Calculated properties

compound; symmetry; functional; remark; ΔEf [eV atom⁻¹]
In8Te3Se3S2; Pm; SevenNet-l3i5+D3(BJ) (machine-learned potential); -; -0.42
trigonal MgMnSe2 (magnesium manganese selenide); P-3m1; GGA-PBE; not the ground state; -0.80
trigonal Ag2CuClBr2; P3m1; GGA-PBE; -; -0.32
MgCrFeO4; C2/c; PBE+U; -; -2.37
Ca3Ru2; P4132; SevenNet-l3i5 (machine-learned potential); -; 0.32
orthorhombic Nb3VS8 (niobium vanadium sulfide); Pmm2; PET-OMat-S (machine-learned potential); doubtful: it includes the strain energy of another functional's geometry; -0.95
tetragonal Hf2GeSiSe2; P-4m2; r2SCAN meta-GGA; -; -1.06
hexagonal intermetallic MoPb2; P6_222; DFT-LDA; -; 0.59
trigonal ZnSiCl6; P-3; GGA-PBE; -; -0.96
Mg2TiSiO6; R3; DFT-LDA; doubtful: it includes the strain energy of another functional's geometry; -3.16
monoclinic Sr2MgTeO6; C2/m; r2SCAN meta-GGA; doubtful: it includes the strain energy of another functional's geometry; -2.61
monoclinic intermetallic Ru2Al9; P2_1/c; SevenNet-0 (machine-learned potential); -; -0.44
trigonal TaPI; P3m1; r²SCAN+D3(BJ); -; -0.38
orthorhombic In4GaAs5 (indium gallium arsenide); Imm2; PET-OMAD-S (machine-learned potential); -; -0.21
cubic Ba2ZrSnO6 (barium zirconium tin oxide); Fm-3m; DFT-LDA; -; -3.16
tetragonal Ca4ZnO5 (calcium zinc oxide); I4/mmm; GGA-PBEsol; doubtful: it includes the strain energy of another functional's geometry; -2.69